First-principles data

formula & system & functional & remark & BE(Hf 4f7/2) relative to E_vac of the surface prior to adsorption (single-line experimental calibration) [eV] \\
\hline
pristine monoclinic HfO₂(001) & surface Hf atom (bonded to 5 O, and to 2 F of the adsorbate; 1.1 Å below the adsorbate-free surface's top heavy atom) beside reacted NF3 (split into N (on O) and 3 × F (on Hf)), coverage 0.95 per nm² & HSE06 ΔSCF on r2SCAN+rVV10 geometries & its lab check passed, but had no case like this; the surface is metastable, as it has a lower form; its calibration, in a metal, may not carry over; other products may be lower; less sure for a transition metal in a compound & 22.54 \\